## CH₃C(C)CHC(C)CH₃ on the (0001) surface of ruthenium precovered with 3.9 oxygen atoms per nm², in-plane cell area 1.02 nm²
rev-vdW-DF2 results
net adsorbate charge (Bader partitioning of the electron density): -0.85 e
ΔΦ_ads: -0.78 eV
ω_max of the adsorbate (harmonic): 3057 cm^-1

## adsorbed SiHSiH on Rh(111)
rev-vdW-DF2 results
remark: some starts fell apart, so it may be short-lived
net adsorbate charge (Bader partitioning of the electron density): 1.49 e
work function shift on adsorption at 1 adsorbate per 1.01 nm²: -0.39 eV
ω_max of the adsorbate (harmonic): 2101 cm^-1

## TiCp(OMe)3 adsorbed on α-cristobalite SiO2(101) with 4.9 single silanols per nm², molecular adsorbate, areal density 0.61 nm⁻²
r2SCAN+rVV10 results
Bader net charge on the adsorbed molecule or its fragments: 0.08 e
adsorption-induced vacuum level shift: -0.98 eV

## Mo(cyclo[C(CH2)CHCHCHCHCH])(PhMe) adsorbed on Mo(110)
rev-vdW-DF2 results
net adsorbate charge (Bader partitioning of the electron density): -2.55 e
work function shift on adsorption at 1 adsorbate per 1.75 nm²: -1.16 eV
ω_max of the adsorbate (harmonic): 3061 cm^-1

## Ti(NH)I₄(ads) on TiN(100) with N/Ti termination
rev-vdW-DF2 results
net adsorbate charge (Bader partitioning of the electron density): -1.20 e
work function shift on adsorption at 1 adsorbate per 1.07 nm²: 2.22 eV
ω_max of the adsorbate (harmonic): 3416 cm^-1